First-principles data

[r²SCAN on HSE06 geometries] zincblende SiGe, point defect Cr(Si), an ordered alloy, charge 0, spin 1, about Td symmetry, nucleus: Si with 4 Ge at 2.40 Å, 7.86 Å from the atom with the most spin, mean of 12 alike (remark: may be spin-contaminated): Voronoi spin population of the atom = -0.009 electrons
[DFT-HSE06] wurtzite AlN [P63mc], Sc on Al's site next to a vacancy of N, charge -2, spin 1/2, about C1 symmetry, nucleus: Sc with 3 N at 2.13 to 2.18 Å, part of the defect and with the most spin: Voronoi spin population of the atom = 0.358 electrons, Ns↑ − Ns↓ in the atom's PAW sphere = 0.007 electrons, integrated p spin density inside the atomic PAW sphere = 0.038 electrons, atomic d spin population ρd (PAW sphere) = 0.235 electrons
[r²SCAN on HSE06 geometries] 4H-SiC [P63mc], B on C's site next to Be on Si's site, 4H polytype, charge 0, spin 1/2, on the hexagonal site of Si and the quasi-cubic site of C, about Cs symmetry, nucleus: C with 4 Si at 1.89 to 1.90 Å, 2.95 Å from the atom with the most spin, mean of 2 alike (remark: this charge is never the stable one; probably depends on the cell's size): Voronoi spin population of the atom = 0.029 electrons
[PBEsol on HSE06 geometries] HfZrO4 [Pc], S on O's site, polar orthorhombic phase, Hf and Zr in alternate (001) planes, charge -1, spin 1/2, on the O site with 1 Hf and 2 Zr at a mean 2.11 Å, about C1 symmetry, nucleus: Hf with 7 O at 2.03 to 2.27 Å, 3.42 Å from the atom with the most spin: Voronoi spin population of the atom = 0.012 electrons
[PBEsol on HSE06 geometries] baddeleyite-type hafnium oxide, nearest-neighbor Zr(Hf)–O(i) pair, charge -1, spin 1/2, about C1 symmetry, nucleus: Hf with 7 O at 2.05 to 2.24 Å, 3.18 Å from the atom with the most spin (remark: this charge is never the stable one): Voronoi spin population of the atom = -0.003 electrons
[DD-PBE0 on HSE06 geometries] hexagonal gallium nitride, point defect Ir(i), charge 0, spin 1/2, about Cs symmetry, nucleus: Ir with 3 N at 1.99 to 2.44 Å and 5 Ga at 2.21 to 2.58 Å, part of the defect and with the most spin: Voronoi spin population of the atom = 0.498 electrons
[PBEsol on HSE06 geometries] ZB gallium arsenide, point defect Cr(Ga), charge 0, spin 3/2, about C3v symmetry, nucleus: Cr with 4 As at 2.46 to 2.47 Å, part of the defect and with the most spin: Voronoi spin population of the atom = 3.245 electrons
[DFT-HSE06] monoclinic zirconia [P21/c], point defect Ir(Zr), charge -2, spin 1/2, about C1 symmetry, nucleus: Ir with 4 O at 1.93 to 2.07 Å and 1 Zr at 2.83 Å, part of the defect and with the most spin (remark: this charge is never the stable one): Voronoi spin population of the atom = 0.829 electrons, Ns↑ − Ns↓ in the atom's PAW sphere = 0.073 electrons, integrated p spin density inside the atomic PAW sphere = 0.005 electrons, atomic d spin population ρd (PAW sphere) = 0.794 electrons
[DFT-HSE06] hexagonal lanthanum oxide, nearest-neighbor N(O)–Sr(La) pair, charge +3, spin 1/2, on the O site with 4 La at a mean 2.39 Å, about C1 symmetry, nucleus: La with 7 O at 2.34 to 2.78 Å, 3.78 Å from the atom with the most spin, mean of 2 alike: Voronoi spin population of the atom = 0.004 electrons, integrated p spin density inside the atomic PAW sphere = 0.001 electrons, atomic d spin population ρd (PAW sphere) = 0.001 electrons, Nf↑ − Nf↓ in the atom's PAW sphere = 0.001 electrons
[DD-PBE0 on HSE06 geometries] β-gallium oxide, point defect Ca(Ga), charge +1, spin 1, on the Ga site with 6 O at a mean 2.00 Å, about C1 symmetry, nucleus: Ga with 4 O at 1.81 to 1.88 Å, 3.59 Å from the atom with the most spin: Voronoi spin population of the atom = -0.005 electrons
[PBEsol on HSE06 geometries] tetragonal rutile tin dioxide, point defect Ca(Sn), charge -1, spin 1/2, about Cs symmetry, nucleus: Sn with 6 O at 1.99 to 2.12 Å, 2.12 Å from the atom with the most spin: Voronoi spin population of the atom = -0.005 electrons
[DD-PBE0 on HSE06 geometries] diamond cubic silicon [Fd-3m], nearest-neighbor Au(Si)–Sb(Si) pair, charge -1, spin 1/2, about Cs symmetry, nucleus: Si with 4 Si at 2.36 to 2.37 Å, 5.89 Å from the atom with the most spin, mean of 2 alike: Voronoi spin population of the atom = 0.035 electrons
[r²SCAN on HSE06 geometries] alpha-alumina [R-3c], nearest-neighbor C(Al)–Ga(Al) pair, charge 0, spin 1/2, about C1 symmetry, nucleus: Al with 6 O at 1.75 to 2.17 Å, 3.15 Å from the atom with the most spin, mean of 2 alike (remark: this charge is never the stable one): Voronoi spin population of the atom = 0.007 electrons